Calculated properties

crystal & symmetry & case & theory & remark & E$_f$ [eV] \\
\hline
Mg$_3$Cd$_3$S$_4$Te$_2$ & Cm, No. 8 & neutral Mg interstitial ($\mathrm{Mg_{i}}$), relative to the pure elements, supercell of 36 atoms & HSE06 & doubtful: it includes the strain energy of another functional's geometry & 1.26 \\
LiSnS2 & R-3m & neutral Li interstitial, 28-atom cell, from the pure elements & rev-vdW-DF2 & doubtful: it includes the strain energy of another functional's geometry & -1.01 \\
Mo$_4$SSe$_4$Te$_3$ & Cm, No. 8 & neutral Se vacancy ($\mathrm{V_{Se}}$) (site 2 of 4), relative to the pure elements, supercell of 24 atoms & HSE06 & doubtful: it includes the strain energy of another functional's geometry & 3.43 \\
Ba-Al-Sn compound BaAl$_2$Sn$_2$ & I4/mmm, No. 139 & neutral Al vacancy ($\mathrm{V_{Al}}$), relative to the pure elements, supercell of 25 atoms & LDA & doubtful: it includes the strain energy of another functional's geometry & 0.11 \\